First-principles data

CCSD(T) (Psi4, basis: cc-pV(T+d)Z) gives the insertion of AlH into the H₃Si–NHSiH₃ bond a binding energy of the complex of 35.25 kJ/mol.

CCSD(T) at the basis limit gives H₃Si–Cl bond activation via AlCl insertion a binding energy of the complex of 11.74 kJ/mol, an insertion barrier of 73.33 kJ/mol and a reaction energy of -135.54 kJ/mol.

CCSD(T) (PySCF, jul-cc-pV(D+d)Z) gives the insertion of SiHCl into the H₃Si–NH₂ bond a binding energy of the complex of 81.95 kJ/mol.

CCSD(T) at the basis limit gives the insertion of AlH into the H₃CH₂Si–NH₂ bond a binding energy of the complex of 47.02 kJ/mol, an insertion barrier of 36.56 kJ/mol and a reaction energy of -156.29 kJ/mol.

MP2 (PySCF) predicts that the insertion of Al(OH) into the HOH₂Si–SH bond has a binding energy of the complex of 28.70 kJ/mol.

CCSD(T) at the basis limit predicts that H₃Si–Cl bond activation via Ga(CH₃) insertion has a binding energy of the complex of 10.16 kJ/mol, an insertion barrier of 45.54 kJ/mol and a reaction energy of -112.60 kJ/mol.

CCSD(T) (PySCF, jul-cc-pV(D+d)Z) predicts that H₃Si–F bond activation via SnF₂ insertion has a binding energy of the complex of 41.14 kJ/mol.